According to r2SCAN+rVV10, C5H4ClN2O2Rh in P21/c, monoclinic has a nitrogen 2p occupation number per atom of 3.4, an occupied N 2p band centre relative to the VBM of -7.17 eV, a hydrogen 1s occupation number per atom of 0.6, an occupied H 1s band centre relative to the VBM of -8.49 eV, a chlorine 3p occupation number per atom of 5.6 and an occupied Cl 3p band centre relative to the VBM of -3.40 eV.
At the r2SCAN+rVV10 level, Ag2CdGeTe3Se in Cm shows a germanium 4p occupation number per atom of 2.4, a tellurium 5s occupation number per atom of 1.8, an occupied Te 5s band centre relative to the VBM of -11.36 eV, a tellurium 5p occupation number per atom of 4.6, an occupied Te 5p band centre relative to the VBM of -2.73 eV and a selenium 4p occupation number per atom of 4.7.
At the r2SCAN level, CaIn2O4 in Pnma shows an indium 5s occupation number per atom of 0.6, an occupied In 5s band centre relative to the VBM of -4.47 eV, an indium 5p occupation number per atom of 0.7, an occupied In 5p band centre relative to the VBM of -2.71 eV, an oxygen 2p occupation number per atom of 5.1 and an occupied O 2p band centre relative to the VBM of -1.72 eV.
At the r2SCAN level, Mg6In5Al in Immm, orthorhombic shows an indium 5s occupation number per atom of 1.4, an occupied In 5s band center relative to the Fermi level of -5.49 eV, an indium 5p occupation number per atom of 2.8, an occupied In 5p band center relative to the Fermi level of -3.05 eV, an aluminum 3p occupation number per atom of 2.7 and an occupied Al 3p band center relative to the Fermi level of -3.00 eV.
According to r2SCAN, Zn3P2S8 in P-4n2 has a zinc 3d occupation number per atom of 10, an occupied Zn 3d band centre relative to the VBM of -6.44 eV, a phosphorus 3p occupation number per atom of 2.8, a sulfur 3p occupation number per atom of 4.7 and an occupied S 3p band centre relative to the VBM of -2.67 eV.
At the r2SCAN level, YZrRhIr in P4mm, tetragonal shows an yttrium 4d occupation number per atom of 2.1, an occupied Y 4d band center relative to the Fermi level of -2.82 eV, a zirconium 4d occupation number per atom of 2.9, an occupied Zr 4d band center relative to the Fermi level of -3.42 eV, a rhodium 4d occupation number per atom of 8.4 and an occupied Rh 4d band center relative to the Fermi level of -2.88 eV.
At the r2SCAN+rVV10 level, Cs2Ac2HfS6 in C2/m, monoclinic shows a sulfur 3p occupation number per atom of 4.8 and an occupied S 3p band centre relative to the VBM of -1.23 eV.
According to r2SCAN, Sr4PtO6 in R-3c, rhombohedral has a platinum 5d occupation number per atom of 7.7, an occupied Pt 5d band centre relative to the VBM of -3.68 eV, an oxygen 2p occupation number per atom of 5.2 and an occupied O 2p band centre relative to the VBM of -2.38 eV.